formula & case & method & remark & result \\
\hline
amorphous Ga-Zn oxide (Ga:Zn = 5:1) & O atom (bonded to 3 Ga; to 2 Ga without the defect; 2.62 Å from the defect) at an O vacancy holding one H (charge +1; as H on metal; the missing O was bonded to 3 Ga; nearest metals Ga at 1.8 Å, Ga at 2.0 Å, Ga at 2.0 Å, Zn at 3.2 Å and Ga at 3.4 Å) & LAK on r2SCAN geometries & such values missed their lab check; a learned potential made the glass; includes a lasting rearrangement of the glass & oxygen-17 quadrupolar coupling C_Q 4.86 MHz \\
amorphous In-Zn oxide (In:Zn = 1:2) & O atom (bonded to 3 In and 1 Zn; 3.71 Å from the defect) at an O vacancy (charge +2; the missing O was bonded to 4 In; nearest metals In at 2.4 Å, In at 2.4 Å, In at 2.5 Å, In at 2.7 Å and Zn at 3.0 Å) & HSE06 on r2SCAN geometries & such values missed their lab check; a learned potential made the glass; the structure isn't a minimum in HSE06 & oxygen-17 quadrupolar coupling C_Q 2.67 MHz \\
amorphous In-Ga-Zn oxide (In:Ga:Zn = 3:2:1) & O atom (bonded to 1 In, 1 Ga and 1 Zn; 2.72 Å from the defect) at an O vacancy holding one H (charge -1; as H on metal; the missing O was bonded to 2 In and 1 Zn; nearest metals In at 2.0 Å, Zn at 2.3 Å, In at 2.5 Å, Ga at 2.8 Å and Ga at 3.4 Å) & r2SCAN & such values missed their lab check; a learned potential made the glass; it may ionize in a larger cell; metals trap two of the electrons, and in HSE06 such forms are almost never as stable as charge +1 & oxygen-17 quadrupolar coupling C_Q 4.59 MHz; EFG asymmetry parameter η 0.61 \\
amorphous InGaZnO_x (In/Ga/Zn molar ratio 4/2/3) & O atom (bonded to 2 In and 2 Zn; 3.18 Å from the defect) at an O vacancy holding one H (charge -1; as H on metal; the missing O was bonded to 2 In and 2 Ga; nearest metals In at 1.5 Å, Zn at 1.7 Å, In at 2.3 Å, Ga at 2.8 Å and Ga at 3.7 Å) & HSE06 on r2SCAN geometries & such values missed their lab check; a learned potential made the glass; metals trap two of the electrons, and in HSE06 such forms are almost never as stable as charge +1 & oxygen-17 quadrupolar coupling C_Q 1.24 MHz \\
a-InZnO (In:Zn = 1:3) & O atom (bonded to 1 In and 3 Zn; 3.51 Å from the defect) (the higher in coupling of 2 such) at an O vacancy (charge +2; the missing O was bonded to 2 In and 2 Zn; nearest metals Zn at 1.8 Å, Zn at 2.4 Å, In at 2.6 Å, Zn at 2.6 Å and In at 2.7 Å) & LAK on r2SCAN geometries & such values missed their lab check; a learned potential made the glass & oxygen-17 quadrupolar coupling C_Q -1.87 MHz \\
amorphous Ga2O3 & O atom (bonded to 3 Ga; 3.08 Å from the defect) at an O vacancy (charge 0; the missing O was bonded to 3 Ga; nearest metals Ga at 1.3 Å, Ga at 1.7 Å, Ga at 3.0 Å, Ga at 3.2 Å and Ga at 3.3 Å) & r2SCAN & such values missed their lab check; a learned potential made the glass; includes a lasting rearrangement of the glass & oxygen-17 quadrupolar coupling C_Q 6.54 MHz; EFG asymmetry parameter η 0.56 \\
amorphous InGaZnO_x (In/Ga/Zn molar ratio 1/2/1) & O atom (bonded to 1 Ga and 2 Zn; 2.91 Å from the defect) at interstitial H (charge +1; as a hydroxyl; nearest metals Ga at 2.5 Å, Ga at 2.5 Å, In at 2.6 Å, Ga at 2.9 Å and Ga at 3.3 Å) & HSE06 on r2SCAN geometries & such values missed their lab check; a learned potential made the glass & oxygen-17 quadrupolar coupling C_Q 5.34 MHz \\
low-density non-crystalline InGaZnO4 (mass density 5.24 g/cm³) & O atom (bonded to 2 In and 2 Zn at 1.93 to 2.16 Å), defect-free, quenched sample 2 & LAK on r2SCAN geometries & such values missed their lab check; a learned potential made the glass & oxygen-17 quadrupolar coupling C_Q 2.08 MHz \\
amorphous InGaZnO_x (In/Ga/Zn molar ratio 5/1/3) & O atom (neighbours Zn at 1.92 Å (which has 4 O), In at 2.12 Å (6 O), In at 2.17 Å (6 O); 2.61 Å from the defect) at interstitial H (charge -1; as H on metal; nearest metals Zn at 1.7 Å, In at 1.7 Å, Zn at 2.5 Å, In at 3.1 Å and In at 3.3 Å) & LAK on r2SCAN geometries & such values missed their lab check; a learned potential made the glass; usually not the lowest form at this charge & oxygen-17 quadrupolar coupling C_Q 4.33 MHz; EFG asymmetry parameter η 0.17 \\
amorphous InGaZnO_x (In/Ga/Zn molar ratio 3/1/2) & O atom (bonded to 4 In at 2.07 to 2.54 Å), defect-free, quenched sample 2 & HSE06 on r2SCAN geometries & such values missed their lab check; a learned potential made the glass & oxygen-17 quadrupolar coupling C_Q 3.38 MHz \\
amorphous In-Ga-Zn oxide (In:Ga:Zn = 1:3:6) & O atom (bonded to 1 In and 2 Zn at 1.95 to 2.06 Å), defect-free, quenched sample 3 & r2SCAN & such values missed their lab check; a learned potential made the glass & oxygen-17 quadrupolar coupling C_Q 3.38 MHz; EFG asymmetry parameter η 0.74 \\
a-InGaO (In:Ga = 1:1) & O atom (bonded to 3 Ga at 1.81 to 2.05 Å), defect-free, quenched sample 1 & r2SCAN & such values missed their lab check; a learned potential made the glass & oxygen-17 quadrupolar coupling C_Q 4.99 MHz; EFG asymmetry parameter η 0.55 \\
a-InZnO (In:Zn = 1:1) & O atom (bonded to 1 In and 3 Zn; 3.10 Å from the defect) at interstitial H (charge -1; as a hydroxyl; nearest metals Zn at 2.4 Å, Zn at 2.6 Å, Zn at 2.7 Å, Zn at 2.7 Å and Zn at 2.9 Å) & HSE06 on r2SCAN geometries & such values missed their lab check; a learned potential made the glass; it may ionize in a larger cell; metals trap two of the electrons, and in HSE06 such forms are almost never as stable as charge +1; includes a lasting rearrangement of the glass & oxygen-17 quadrupolar coupling C_Q -1.62 MHz \\
amorphous In-Ga-Zn oxide (In:Ga:Zn = 1:1:4) & O atom (bonded to 1 Ga and 3 Zn at 1.80 to 2.36 Å), defect-free, quenched sample 1 & HSE06 on r2SCAN geometries & such values missed their lab check; a learned potential made the glass & oxygen-17 quadrupolar coupling C_Q -3.69 MHz \\
a-InZnO (In:Zn = 2:1) & O atom (bonded to 3 In and 1 Zn; 3.73 Å from the defect) at interstitial H (charge +1; as a hydroxyl; nearest metals Zn at 2.7 Å, In at 2.7 Å, In at 2.9 Å, Zn at 3.0 Å and In at 3.2 Å) & r2SCAN & such values missed their lab check; a learned potential made the glass; the sign means little, as η is near 1 & oxygen-17 quadrupolar coupling C_Q -2.30 MHz; EFG asymmetry parameter η 0.95 \\
amorphous InGaZnO_x (In/Ga/Zn molar ratio 10/1/1) & O atom (bonded to 3 In and 1 Zn at 1.92 to 2.20 Å), defect-free, quenched sample 4 & LAK on r2SCAN geometries & such values missed their lab check; a learned potential made the glass & oxygen-17 quadrupolar coupling C_Q -2.16 MHz \\
amorphous InGaZnO_x (In/Ga/Zn molar ratio 2/2/1) & O atom (bonded to 1 In and 2 Ga at 1.90 to 2.06 Å), defect-free, quenched sample 3 & HSE06 on r2SCAN geometries & such values missed their lab check; a learned potential made the glass & oxygen-17 quadrupolar coupling C_Q 5.85 MHz \\
amorphous InGaZnO_x (In/Ga/Zn molar ratio 2/1/1) & O atom (bonded to 2 In, 1 Ga and 1 Zn; 2.84 Å from the defect) at an O vacancy (charge 0; the missing O was bonded to 2 In, 1 Ga and 1 Zn; nearest metals Ga at 1.7 Å, In at 2.0 Å, In at 2.2 Å, Zn at 2.2 Å and Zn at 3.1 Å) & HSE06 on r2SCAN geometries & such values missed their lab check; a learned potential made the glass; it may ionize in a larger cell & oxygen-17 quadrupolar coupling C_Q -2.98 MHz \\
a-GaZnO (Ga:Zn = 1:2) & O atom (bonded to 2 Ga and 2 Zn at 1.85 to 2.17 Å), defect-free, quenched sample 2 & LAK on r2SCAN geometries & such values missed their lab check; a learned potential made the glass & oxygen-17 quadrupolar coupling C_Q -2.61 MHz \\
a-InGaO (In:Ga = 2:1) & O atom (bonded to 2 In and 1 Ga at 1.83 to 2.13 Å), defect-free, quenched sample 1 & HSE06 on r2SCAN geometries & such values missed their lab check; a learned potential made the glass & oxygen-17 quadrupolar coupling C_Q 5.48 MHz \\
a-InGaO (In:Ga = 3:1) & O atom (of a hydroxyl; neighbours In at 2.12 Å (which has 5 O), In at 2.23 Å (6 O), In at 2.25 Å (6 O); H at 0.984 Å; 0.98 Å from the defect) at interstitial H (charge -1; as a hydroxyl; nearest metals In at 2.6 Å, In at 2.6 Å, In at 2.6 Å, In at 2.8 Å and In at 3.1 Å) & LAK on r2SCAN geometries & such values missed their lab check; a learned potential made the glass; it may ionize in a larger cell; metals trap two of the electrons, and in HSE06 such forms are almost never as stable as charge +1; includes a lasting rearrangement of the glass & oxygen-17 quadrupolar coupling C_Q -6.45 MHz; EFG asymmetry parameter η 0.23 \\
amorphous InGaZnO_x (In/Ga/Zn molar ratio 1/1/2) & O atom (bonded to 1 In, 1 Ga and 2 Zn at 1.82 to 2.24 Å), defect-free, quenched sample 4 & HSE06 on r2SCAN geometries & such values missed their lab check; a learned potential made the glass & oxygen-17 quadrupolar coupling C_Q 3.49 MHz \\
amorphous InGaZnO_x (In/Ga/Zn molar ratio 5/1/6) & O atom (bonded to 2 In and 2 Zn; to 3 In and 1 Zn without the defect; 2.85 Å from the defect) at interstitial H (charge -1; as a hydroxyl; nearest metals In at 2.5 Å, In at 2.6 Å, Zn at 2.6 Å, Zn at 2.7 Å and In at 2.9 Å) & LAK on r2SCAN geometries & such values missed their lab check; a learned potential made the glass; it may ionize in a larger cell; metals trap two of the electrons, and in HSE06 such forms are almost never as stable as charge +1; includes a lasting rearrangement of the glass & oxygen-17 quadrupolar coupling C_Q -2.85 MHz \\
amorphous In2O3 & O atom (neighbours In at 2.18 Å (which has 5 O), In at 2.19 Å (5 O), In at 2.21 Å (5 O), In at 2.24 Å (6 O); 2.32 Å from the defect) at interstitial H (charge -1; as H on metal; nearest metals In at 1.7 Å, In at 2.0 Å, In at 3.0 Å, In at 3.1 Å and In at 3.1 Å) & r2SCAN & such values missed their lab check; a learned potential made the glass; usually not the lowest form at this charge; includes a lasting rearrangement of the glass & oxygen-17 quadrupolar coupling C_Q -1.53 MHz; EFG asymmetry parameter η 0.73 \\
amorphous InGaZnO_x (In/Ga/Zn molar ratio 1/3/2) & O atom (bonded to 2 Ga and 1 Zn at 1.82 to 2.11 Å), defect-free, quenched sample 2 & HSE06 on r2SCAN geometries & such values missed their lab check; a learned potential made the glass & oxygen-17 quadrupolar coupling C_Q 6.11 MHz \\
amorphous InGaZnO_x (In/Ga/Zn molar ratio 2/1/2) & O atom (bonded to 1 Ga and 3 Zn at 1.80 to 2.06 Å), defect-free, quenched sample 1 & LAK on r2SCAN geometries & such values missed their lab check; a learned potential made the glass; the sign means little, as η is near 1 & oxygen-17 quadrupolar coupling C_Q 2.55 MHz \\
a-GaZnO (Ga:Zn = 1:5) & O atom (bonded to 1 Ga and 3 Zn; 3.54 Å from the defect) at an O vacancy holding one H (charge -1; as H on metal; the missing O was bonded to 1 Ga and 2 Zn; nearest metals Zn at 1.8 Å, Zn at 2.1 Å, Zn at 2.7 Å, Zn at 2.7 Å and Ga at 2.9 Å) & r2SCAN & such values missed their lab check; a learned potential made the glass; metals trap two of the electrons, and in HSE06 such forms are almost never as stable as charge +1 & oxygen-17 quadrupolar coupling C_Q -3.10 MHz; EFG asymmetry parameter η 0.36 \\